Calculated properties

| formula | symmetry | method | calculated minimum direct energy gap [eV] |
|---|---|---|---|
| Li3Sc3Ag3Al2Ga | Imm2 | SCAN0 | 0.881 |